First-principles data

## bare W(110), reaction Mo(C6H6)2 → C12H11Mo* + H* (by C-H scission) at a full inhibitor layer of butanethiol (bound by BuSH → C4H9S* + ½ H2; 6.1 per nm²), less one molecule per cell,, 1.48 nm² cell, gas at 10 Pa
transition-state theory on r²SCAN+rVV10 results
remark: not checked against measurements; a structure isn't fully relaxed; from a constrained structure, not a true saddle; the inhibitors move aside, over an unknown barrier; the reference layer relaxed to a lower form; the top may be a constrained point on the way into the layer; with estimated vibrations
log10 of the reaction probability per impingement at T = 250 °C: -13.9

## TiN(100) (clean surface), reaction [C4H9S]* + InMe3 → Me* + [C4H9S]InMe2 (InMe3 = trimethylindium) at a full inhibitor layer of butanethiol (bound by BuSH → C4H9S* + ½ H2; 5.6 per nm²), less one molecule per cell,, 1.78 nm² supercell, gas pressure 10 Pa
transition-state theory on r²SCAN+rVV10 results
remark: not checked against measurements; from a constrained structure, not a true saddle; the products lie above the transition state; the reference layer relaxed to a lower form; the top may be a constrained point on the way into the layer; with estimated vibrations
log10 of the reaction probability per impingement at T = 250 °C: -10.2